Calculated properties

trigonal CsNaUCl6 (space group P-31c) / HSE06 / calculated least direct gap 3.33 eV